According to r2SCAN meta-GGA, Mg₃RhAu₂ (P4/mmm) has a Bader volume averaged over Mg sites of 5.5 Å3, a Bader volume averaged over Rh sites of 26.1 Å3 and a Bader volume averaged over Au sites of 28.2 Å3. At the r2SCAN meta-GGA level, YMnAl (Imma) shows a compression modulus of 70 GPa.